Simulation summary

elementary step CH$_3$CH(CH$_2$)CH$_3$* → CH$_3$C(CH$_2$)CH$_3$* + H* at the Al/Ni-terminated (110) surface of NiAl
functional: harmonic transition-state theory on RPBE//rev-vdW-DF2
decadic logarithm of the forward rate coefficient in s⁻¹ at 200 °C: 6.3
decadic logarithm of the forward rate coefficient in s⁻¹ at 300 °C: 7.5
decadic logarithm of the forward rate coefficient in s⁻¹ at 400 °C: 8.3
log10 k$_b$ (s⁻¹ per site, unit coverages) at 300 °C: 4.1

first transition state in the aqueous oxidation of the Si-Si bond of Si(SiH3)F2-SiH3 (a cluster model of silicon) by H2O2 with F⁻, 3 further explicit waters, etchant at 1 mol/L, its parts already together, multistep oxidation; at this point: Si-O forms and 2 H transfers
functional: ωB97M-V/SMD//B3LYP-D4
Si(central)–Si(leaving) Wiberg index: 0.91
IAO partial charge of the central Si: 1.15 e
net atomic charge of the leaving Si from IAO population analysis: 0.32 e
WBI(Si–O, forming): 0.39

amorphous In-Zn mixed oxide with a molar In-to-Zn ratio of 5:1, O atom (bonded to 3 In and 1 Zn; 3.75 Å from the defect) at interstitial H (charge +1; as a hydroxyl; nearest metals Zn at 2.2 Å, In at 2.5 Å, In at 2.5 Å, Zn at 2.7 Å and In at 2.8 Å)
functional: LAK on r2SCAN geometries
remark: such values missed their lab check; a learned potential made the glass
C_Q (e²qQ/h) of ¹⁷O: 1.66 MHz

low-cristobalite SiO$_2$ (101) facet terminated by single silanols at 4.9/nm², O atom (in C4H13N2OSn; bonded to H and Sn; accepting an H bond from O, donating an H bond to O) of the adsorbed product of the step O-Sn(NMe2)3* + H2O → O-Sn(NMe2)2(OH)* + HNMe2 (earlier: Sn(NMe2)4 binds at O-H and loses NMe2 as HNMe2), adsorption density 0.61 nm⁻²
functional: r2SCAN+rVV10
remark: the product may have lower forms
bond distance R(O–H): 0.97 Å
bond distance R(O–Sn): 1.98 Å
hydrogen-bond distance to the H of the donor O–H group: 1.72 Å
H···O hydrogen-bond length (as donor): 2.17 Å
vertical offset Δz from the highest non-H atom of the pre-adsorption surface: 1.5 Å

supported Ir_4 cluster on bare α-MoO$_3$(010), energetically best mounded or standing shape
functional: r2SCAN+rVV10
remark: an atom lies within the surface
shortest Ir-Ir distance in the cluster: 2.40 Å
closest contact with a surface O atom: 1.97 Å
overall charge state of the cluster from Bader charge analysis: 1.87 e
net spin magnetization of the cluster by Hirshfeld partitioning: 1.8 μB
adhesion energy relative to the free cluster frozen in its supported geometry (positive = bound): 7.16 eV

OH-terminated amorphous HfO$_2$ (6.7 OH nm⁻²), C atom (bonded to 3 H and C) of intact adsorbed BuSH, adsorption density 0.84 nm⁻²
functional: HSE06 ΔSCF on r2SCAN+rVV10 geometries
remark: its lab check passed, but had no case like this; one small patch, and a learned potential made the glass
carbon 1s ionisation energy referred to the adsorbate-free surface's vacuum level after calibration against a single measured line: 289.68 eV

metathesis reaction CrO$_2$Cl$_2$ + BH$_3$ → CrH(O)$_2$Cl + BH$_2$Cl in the gas phase
functional: ωB97X-D3(BJ)
entropy of the singlet transition state for step 2 of 2 relative to the separated reactants at 298 K and 1 bar: -153.4 J/(mol K)
change in zero-point energy from the free reactants to the transition state of step 2 of 2 on the singlet surface: 13.2 kJ mol⁻¹

gas-phase reaction Al(iPr-amd)Cl2 → Al(CH3CH(CH3)NC(CH3)NCHCH3)Cl2 + CH3, iPr-amd: N,N'-diisopropylacetamidinate
functional: a collision-limit estimate on CCSD(T)//PBE0-D3(BJ) with Lindemann falloff
remark: not checked against measurements
log10 of the upper-bound rate coefficient in s⁻¹ (300 °C, 100 Pa N$_2$ buffer gas): -10.6

rutile TiO2, (100) film strained 25% of the way to the lattice of MoO2, space group C2, the ideal rutile cell's axes
functional: DFT-PBEsol
remark: the same calculation in PBEsol on the r2SCAN+rVV10 structure missed its lab check; its symmetry isn't settled
optical relative permittivity parallel to a: 7.11
clamped-ion permittivity along the b axis: 7.22
ε^∞_cc: 8.78

the reaction CHCHC(C)O* + O* → CCHC(C)O* + OH* on Ru(10-15)
functional: r2SCAN+rVV10//rev-vdW-DF2
remark: not checked against measurements
energy change of the surface reaction, each species adsorbed on its own: 0.02 eV

gas-phase reaction Bi(OiPr)3 → BiH(OiPr)2 + Me2CO
functional: PBE0-D3(BJ)
modulus of the imaginary harmonic frequency of the transition structure: 492 cm^-1
TS C-H bond distance (cleaving bond): 1.443 Å
TS Bi-O bond distance (cleaving bond): 2.458 Å
forming Bi-H bond length in the transition state: 1.965 Å

hydroxylated (111) surface of bixbyite In$_2$O$_3$ with a bridging OH density of 3.4 nm⁻², band of the bend of OH bonded to three In (the lower in wavenumber of 2 such; one mode per cell) at the reacting site before the step O-H* + MoO2Cl2 → O-MoO2Cl* + HCl, 1.8 nm² per periodic cell
functional: DFT-PBEsol
remark: not checked against measurements
surface-normal component of the infrared intensity per cell: 0.8 km/mol